{"compound": "tetragonal Au2 Pd9 Zr1", "space_group": "P4/mmm", "system": "point defect Ag_Au, 1/4 substitution", "method": "r2SCAN", "cell parameter a [angstrom]": 3.973, "lattice constant c [angstrom]": 11.94, "average bond length at the dopant site (12 nearest neighbors) [angstrom]": 2.817, "per-atom volume change ΔV/V_0 [%]": -0.085}
{"compound": "cubic Co1 In1 Rh1 Sc1", "space_group": "F-43m", "method": "r2SCAN", "cell parameter a [angstrom]": 6.288, "density [g/cc]": 8.590, "mean NN distance [angstrom]": 2.723, "shortest interatomic distance d_min [angstrom]": 2.723}